DFT results

Within transition-state theory on optB88-vdW//r2SCAN+rVV10, the reaction C5H9O2* + H2 → tBuCOOH + H* at a full inhibitor layer of pivalic acid (bound by tBuCOOH + OH* → C5H9O2* + H2O; 2.8 per nm²) on amorphous SiO2 with 4.1 OH per nm² (1.45 nm² cell, gas at 10 Pa) (remark: r2SCAN+rVV10 missed its lab check on layers' densities and losses; one patch of a glass that a learned potential made; the slab has a lower form) is found to have a Arrhenius activation energy of the reaction from the adsorbed state (250 °C) of 1.88 eV, a log10 of the rate constant of the reaction from the adsorbed state in s⁻¹ (250 °C) of -8.3, a log10 of the reverse rate constant in s⁻¹ (250 °C) of 1.5, a log10 of the rate constant of desorption of the gaseous product in s⁻¹ (250 °C) of 11.0 and a log10 of the reaction probability per collision (250 °C) of -20.0.
Within transition-state theory on r2SCAN+rVV10, the reaction [C2H5S]* + Ru(tmm)(CO)3 → [C2H5S]Ru(tmm)(CO)2* + CO (Ru(tmm)(CO)3 = tricarbonyl(trimethylenemethane)ruthenium) at a full inhibitor layer of ethanethiol (bound by EtSH → C2H5S* + ½ H2; 5.0 per nm²), less one molecule per cell, on bare TiN(100) surface (1.78 nm² slab cell, gas phase at 10 Pa) (remark: not checked against measurements; an unconfirmed saddle; with estimated vibrations) is found to have a Arrhenius activation energy of the reaction from the adsorbed state (250 °C) of 1.81 eV, a log10 of the prefactor of the reaction from the adsorbed state in s⁻¹ (250 °C) of 13.1, a log10 of the rate constant of the reaction from the adsorbed state in s⁻¹ (250 °C) of -4.4, a log10 of the reverse rate constant in s⁻¹ (250 °C) of 10.7 and a log10 of the reaction probability per collision (250 °C) of -13.4.
The reaction HfCp(NMe2)3 → C11H22HfN3* + H* (by C-H scission; HfCp(NMe2)3 = (cyclopentadienyl)tris(dimethylamido)hafnium) at a full inhibitor layer of 1,3-dimethylimidazol-2-ylidene (bound by IMe → C5H7N2* + ½ H2; 3.4 per nm²), less one molecule per cell, on bare Cu(111) (1.48 nm² cell, gas at 10 Pa) was studied in transition-state theory on r2SCAN+rVV10 (remark: not checked against measurements; a higher saddle may lie on the way; an unconfirmed saddle; the inhibitors move aside, over an unknown barrier; with estimated vibrations), where its Arrhenius activation energy of the reaction from the adsorbed state (250 °C) equals 1.49 eV, its log10 of the prefactor of the reaction from the adsorbed state in s⁻¹ (250 °C) equals 12.7, its log10 of the rate constant of the reaction from the adsorbed state in s⁻¹ (250 °C) equals -1.6 and its log10 of the reaction probability per collision (250 °C) equals -12.3.
Within transition-state theory on r2SCAN+rVV10, the reaction N-H* + SiH2(NEt2)2 → N-SiH2(NEt2)* + HNEt2 (SiH2(NEt2)2 = bis(diethylamino)silane) on a-Si3N4 with 4.3 NH2/nm² and 4.3 NH/nm² (2.33 nm² slab cell, gas phase at 10 Pa) (remark: this method missed its lab check on sticking probabilities; its edge-sharing tetrahedra may be unusually reactive; one patch of a glass that a learned potential made; the slab has a lower form) is found to have a Arrhenius activation energy of the reaction from the adsorbed state (250 °C) of 1.27 eV, a log10 of the prefactor of the reaction from the adsorbed state in s⁻¹ (250 °C) of 11.5, a log10 of the rate constant of the reaction from the adsorbed state in s⁻¹ (250 °C) of -0.7, a log10 of the reverse rate constant in s⁻¹ (250 °C) of -2.1 and a log10 of the reaction probability per collision (250 °C) of -11.9.